Calculated properties

Within unimolecular rate theory on ωB97M-V//PBE0-D3(BJ), gaseous Cu(iPr-amd) (10 Pa in 100 Pa of N2, iPr-amd: N,N'-diisopropylacetamidinate) (remark: this method missed its lab check on main-group rates; the vapour is mostly oligomers, which may decompose faster; faster routes may be missing) is found to have a log10 of the total one-step unimolecular decomposition rate by way of monomers in s⁻¹ (400 °C) of -0.9.